Simulation summary

Compound  Space group  Case  Theory  Remark  Result
Ta$_{3}$MoAs$_{4}$P$_{4}$  Cm, No. 8  Ta-site W (next to 5 As, 3 P and 3 Ta), sublattice concentration 1/9  r²SCAN  -  lattice constant a 9.035 Å; lattice constant b 3.360 Å; lattice constant c 13.28 Å; mean distance from the doped site to its 11 nearest neighbours 2.784 Å; change in volume per atom -0.544 %
Ga$_{4}$As$_{3}$Sb  Pmm2, No. 25  As-site Ge (site 1 of 2), sublattice concentration 1/12  r²SCAN  -  lattice constant a 4.082 Å; lattice constant b 8.192 Å; lattice constant c 5.783 Å; mean distance from the doped site to its 4 nearest neighbours 2.435 Å; change in volume per atom -0.039 %
Y$_{2}$TeSe  P4mm, No. 99  neutral vacancy on the Y sublattice (next to 4 Se and 2 Te), vs. pure elements, 32 atoms/cell  PET-OMAD-S (machine-learned potential)  doubtful  formation energy 0.95 eV
tetragonal zircon BiVO4  I41/amd  (100) surface, 11.0 Å film  r²SCAN  -  theoretical smallest direct gap 2.813 eV
BaZrSn2O7  C2  -  GGA-PBEsol  -  hole mass (harmonic mean over directions) 2.611 m_e
Sc$_{5}$Ir$_{6}$Sn  C2/m, No. 12  neutral B at an interstitial site, periodic cell with 24 atoms  r2SCAN+SOC  -  density of states within about 0.4 eV of the Fermi level 0.333 states/eV per atom
HfTa$_{6}$Mo$_{2}$  C2/m, No. 12  -  r²SCAN  -  density of states within about 0.2 eV of the Fermi level 0.935 states/eV per atom
NbMn$_{4}$In  F$\bar{4}$3m, No. 216  neutral vacancy on the Nb sublattice, vs. pure elements, 24 atoms/cell  r²SCAN  -  formation energy 2.16 eV
In6N2P3Sb  Pm  neutral N vacancy (site 1 of 2), 24-atom cell, from the pure elements  GGA-PBEsol  -  formation energy -0.04 eV
CrIr5  P4/mmm  (110) surface, 3.8 Å film  HSE  -  density of states within about 0.2 eV of the Fermi level 1.139 states/eV per atom
Sc6SbSe5  C2/m  (010) surface, 11.6 Å film  PET-OMat-S (machine-learned potential)  -  surface energy 0.76 J/m2
IrAg$_{2}$CuAl$_{4}$(11$\bar{2}$0) slab  P3m1, No. 156  8.4 Å thick  LDA  -  theoretical band gap 0.00 eV
Zr$_{3}$O  P6$_{3}$22, No. 182  Zr-site Zn, sublattice concentration 1/18  TM  doubtful: it includes the strain energy of another functional's geometry  substitution energy 1.15 eV
Sn2TiO4  P42/mbc  Pd substituting for Sn, 1 in 8  r2SCAN+rVV10  -  net spin moment of the cell 0.000 μB; largest spin moment on one atom 0.000 μB
Ca$_{2}$AgGaN(001) slab  P2$_{1}$/m, No. 11  14.7 Å thick  r²SCAN  -  surface energy 0.61 J/m2
Ba2Zn3In2  C2/m  -  LDA  -  density of states within about 0.4 eV of the Fermi level 0.677 states/eV per atom
Ag$_{2}$Pd$_{3}$Sn(010) slab  C2/m, No. 12  6.2 Å thick  r²SCAN  -  work function 4.48 eV
NbSn2S6  -  sheet  vdW-DF3-opt1  -  work function 5.82 eV
Ta2V3Sn  P63/mmc  -  MACE-MPA-0 (machine-learned potential)  -  bulk modulus 183 GPa
MgGa$_{2}$(110) slab  I4/mmm, No. 139  4.3 Å thick  GAM  -  theoretical band gap 0.00 eV
CaRhCu$_{4}$  F$\bar{4}$3m, No. 216  neutral vacancy on the Ca sublattice, vs. pure elements, 24 atoms/cell  HSE  doubtful: it includes the strain energy of another functional's geometry  formation energy 2.88 eV
Fe11Si5  Pm-3m  Sb substituting for Si (site 2 of 3), 1 in 10  GGA-PBEsol  doubtful: the average over energy may be far from the value at the Fermi level itself, and can even change the other way  spin polarisation near the Fermi level 30.89 %
Ba$_{2}$RhPdGa  P4/nmm, No. 129  -  r²SCAN  -  theoretical band gap 0.00 eV
Pb$_{3}$Se$_{2}$Te(110) slab  P2/m, No. 10  11.4 Å thick  SCAN  -  theoretical smallest direct gap 0.670 eV